Calculated properties

- CaAl$_2$O$_4$ [P2$_1$/m], temperature: 300, mass of: Al, mass: 58.9: Boltzmann equation in PET-MAD, on a structure that the potential relaxed and DFT didn't, with Al's mass set to 58.9 mean lattice thermal conductivity at 300 K by the Boltzmann equation in a learned potential, with one element's mass changed 13.28 W/(m K), lattice thermal conductivity in its best direction at 300 K by the Boltzmann equation in a learned potential, with one element's mass changed 14.88 W/(m K), lattice thermal conductivity in its worst direction at 300 K by the Boltzmann equation in a learned potential, with one element's mass changed 10.37 W/(m K), ratio of the best direction's lattice thermal conductivity to the worst's at 300 K by the Boltzmann equation in a learned potential, with one element's mass changed 1.43, mean lattice thermal conductivity with one isotope of each element at 300 K by the Boltzmann equation in a learned potential, with one element's mass changed 13.33 W/(m K), mean width of the phonons, as a share of their frequency, at 300 K by the Boltzmann equation in a learned potential, with one element's mass changed 1.69 %
- orthorhombic MgTiSb2O8 [No. 65], temperature: 300, grain: 20, mass of: Ti, mass: 121.8: Boltzmann equation in PET-MAD, on a structure that the potential relaxed and DFT didn't, with Ti's mass set to 121.8 mean lattice thermal conductivity at 300 K by the Boltzmann equation in a learned potential, with one element's mass changed 18.90 W/(m K), lattice thermal conductivity in its best direction at 300 K by the Boltzmann equation in a learned potential, with one element's mass changed 22.68 W/(m K), lattice thermal conductivity in its worst direction at 300 K by the Boltzmann equation in a learned potential, with one element's mass changed 12.70 W/(m K), ratio of the best direction's lattice thermal conductivity to the worst's at 300 K by the Boltzmann equation in a learned potential, with one element's mass changed 1.79, mean lattice thermal conductivity with one isotope of each element at 300 K by the Boltzmann equation in a learned potential, with one element's mass changed 19.29 W/(m K), mean width of the phonons, as a share of their frequency, at 300 K by the Boltzmann equation in a learned potential, with one element's mass changed 1.06 %